Compound	Space group	System	Method	Result
orthorhombic MnNbS4	Amm2	-	DFT (PBE)	magnetization M 0.00 μ_B/atom
monoclinic Mo2Re2S5Se3	Pm	+1.6% uniaxial strain along [010]	DFT-LDA	calculated bandgap energy 0.00 eV